Computed values

| formula | space group | theory | volume per atom [A^3/atom] |
|---|---|---|---|
| Ti2Nb2MoNi | P4mm, No. 99 | PBEsol | 15.4 |
| GeGaPSe | P3m1, No. 156 | r2SCAN+D3(BJ) | 23.1 |